With r2SCAN+rVV10, we obtain for the etch step (*O)SiF3 + H2O(g) → *OH + SiF3(OH)(g) (H2O breaking the last Si-O back bond; once the site has reacted with 1 HF) on amorphous SiO2 with 4.1 OH per nm² (at a site where one Si atom starts bonded to F at 1.56, F at 1.57, F at 1.57, O at 1.59 Å, 1.45 nm² cell) (remark: one patch of a glass that a learned potential made; one site of one small amorphous model; the surface is metastable, as it has a lower form) a length of the new O-H bond in the product of 0.96 Å.